Simulation summary

Compound; Space group; System; Method; Electron affinity [eV]
Sb2S2Te; R-3m; sheet, 1 layer; PBEsol+D3; 4.8
strontium molybdate (SrMoO₄); P2₁/c, #14; (001) surface plane, film thickness 7.0 Å; HISS; 2.6
Al₂BPAs₂; P3m1, #156; (11-20) surface plane, film thickness 3.7 Å; DFT-LDA; 4.6
BaSO4; Pnma; (100) surface, 8.8 Å film; GGA-PBEsol; 1.2
AgCdAlTe₃; Cm, #8; (010) surface plane, film thickness 11.1 Å; r2SCAN+D4; 3.6
Pb₂SnSeTe₂; P3m1, #156; (11-20) surface plane, film thickness 8.9 Å; SCAN; 3.7
NaMg₂InSe₄; I-42m, #121; (100) surface plane, film thickness 15.6 Å; r²SCAN; 4.1
beta-TaNO; P2₁/c, #14; (100) surface plane, film thickness 9.8 Å; r²SCAN; 5.1